Simulation summary

SnGe4STe4 (No. 160), (0001) plane strained biaxially by +1.6% / rev-vdW-DF2 / strain energy: 3.532 meV atom⁻¹ / average in-plane normal stress (+ tensile, − compressive): 1.326 GPa
HgMg3S2Se2 (P3m1), -2% biaxial strain in the (11-20) plane / DFT-PBEsol / strain energy: 4.299 meV atom⁻¹ / average in-plane normal stress (+ tensile, − compressive): -1.303 GPa
WMo3N4 (No. 12), (100) plane strained biaxially by +2.4% / PET-MAD-S 1.6 (machine-learned potential) / strain energy: 16.22 meV atom⁻¹ / average in-plane normal stress (+ tensile, − compressive): 10.69 GPa
Ge9Si7 (No. 156), (10-10) plane strained biaxially by +0.5% / DFT-PBE / strain energy: 0.464 meV atom⁻¹ / average in-plane normal stress (+ tensile, − compressive): 0.801 GPa
Mg3CdO4 (No. 221), (111) biaxial strain, ε_∥ = -1.5%, ε_⊥ = 0 / AM05 / strain energy: 6.089 meV atom⁻¹ / average in-plane normal stress (+ tensile, − compressive): -5.920 GPa
MgCdZnTe3 (P3m1), +0.5% biaxial strain in the (0001) plane / SevenNet-l3i5 (machine-learned potential) / strain energy: 0.348 meV atom⁻¹ / average in-plane normal stress (+ tensile, − compressive): 0.334 GPa
In5Ga3N8 (No. 81), (001) biaxial strain, ε_∥ = +1%, ε_⊥ = 0 / PET-OMAD-S (machine-learned potential) / strain energy: 2.616 meV atom⁻¹ / average in-plane normal stress (+ tensile, − compressive): 3.011 GPa
Mo2S3Se (P3m1), +3% uniaxial strain along [1-100], other dimensions held / DFT (LDA) (remark: doubtful: it includes the strain energy of another functional's geometry) / strain energy: 18.00 meV atom⁻¹
stannite CZTS, [001] axis strained uniaxially by +1.6% / DFT (LDA) / strain energy: 0.999 meV atom⁻¹ / uniaxial stress σ (positive in tension): 1.041 GPa
Ga2TeSe, sheet, +3% biaxial strain in its plane / MACE-MPA-0 (machine-learned potential) / strain energy: 11.94 meV atom⁻¹ / average in-plane stress σ_2D (+ tensile, − compressive): 1.756 N/m
TiNb2N3 (No. 12), (001) plane strained biaxially by -3.6% / PET-OMat-S (machine-learned potential) / strain energy: 30.63 meV atom⁻¹ / average in-plane normal stress (+ tensile, − compressive): -13.17 GPa
La438 (La4Ni3O8) (No. 139), (100) plane strained biaxially by +1% / DFT-PBE / strain energy: 1.897 meV atom⁻¹ / average in-plane normal stress (+ tensile, − compressive): 2.300 GPa
tungsten disulfide (WS2) (No. 194), [1-100] axis strained uniaxially by +1.5% / PBE+D3(BJ) / strain energy: 2.771 meV atom⁻¹ / uniaxial stress σ (positive in tension): 3.468 GPa
lonsdaleite (carbon) (No. 194), (10-10) plane strained biaxially by -4.5% / non-SCC DFTB (tight binding) / strain energy: 110.8 meV atom⁻¹ / average in-plane normal stress (+ tensile, − compressive): -76.64 GPa
InGa4AlP6 (No. 146), (0001) plane strained biaxially by -1% / GFN1-xTB (tight binding) / strain energy: 2.238 meV atom⁻¹ / average in-plane normal stress (+ tensile, − compressive): -1.617 GPa
YPtSb (F-43m), +2% biaxial strain in the (001) plane / r2SCAN+SOC / strain energy: 10.97 meV atom⁻¹ / average in-plane normal stress (+ tensile, − compressive): 3.571 GPa